{"formula": "acidic hydrolysis of GeF3-OSiH3 (model cluster for the oxide of SiGe) at its Ge–O bond using H3O⁺ in aqueous medium", "case": "3 further explicit waters, etchant at 1 mol/L, associative path", "xc": "ωB97M-V/SMD//B3LYP-D4", "remark": "this method missed its lab check", "ΔE_elec of adduct IM4 relative to the isolated reactants [kJ/mol]": -76.7, "TS5 electronic energy for the Ge–O scission step referenced to the reactants at infinite separation [kJ/mol]": -36.8, "product complex (PC) electronic energy relative to infinitely separated reactants [kJ/mol]": -81.0}